Computed values

r2SCAN+D4 run on orthorhombic GeSe (space group Cmc2_1, no. 36) finished: net magnetization = 0.0 μ_B/atom